Calculated properties

tetragonal SrAg$_4$Zn$_2$ (space group I4/mmm, #139) by DFT-r2SCAN => calculated band gap 0.00 eV
RbUS4 (space group C2/c) by DFT-HSE06 => calculated band gap 1.77 eV
Rb2LiAlAs2 (space group Ibam) by DFT-HSE06 => calculated band gap 2.13 eV
orthorhombic Ca$_2$ZnAs$_2$ (space group Ibam, #72) by DFT-HSE06 => calculated band gap 0.92 eV
trigonal HgGeS (space group P3m1, #156) by DFT-HSE06 => calculated band gap 1.03 eV
cubic Ga$_7$AlP$_8$ (space group F$\bar{4}$3m, #216) by DFT-HSE06 => calculated band gap 2.26 eV
Ba2EuB6O12 (space group R-3) by DFT-HSE06 => calculated band gap 2.19 eV
monoclinic La$_2$ScCrS$_6$ (space group P2$_1$/c, #14) by DFT-r2SCAN => calculated band gap 1.40 eV
monoclinic Cs$_2$RbHg$_3$F$_{12}$ (space group C2, #5) by DFT-HSE06 => calculated band gap 1.24 eV
monoclinic FrKSnO$_3$ (space group C2/c, #15) by DFT-HSE06 => calculated band gap 3.46 eV
FeCo5 (space group P-62m) by DFT-r2SCAN => calculated band gap 0.00 eV
Na2CuO4H4 (space group Pna21) by DFT-HSE06 => calculated band gap 4.12 eV
monoclinic TlNpWO$_6$ (space group C2/m, #12) by DFT-r2SCAN => calculated band gap 0.26 eV
monoclinic Rb$_2$DyAcSe$_4$ (space group P2/m, #10) by DFT-HSE06 (remark: 4f levels left out) => calculated band gap 2.92 eV
cubic BaPaO$_3$ (space group Pm$\bar{3}$m, #221) by DFT-HSE06 => calculated band gap 1.46 eV
monoclinic Zr$_4$Co$_2$In$_3$Sn$_2$ (space group P2/m, #10) by DFT-r2SCAN => calculated band gap 0.00 eV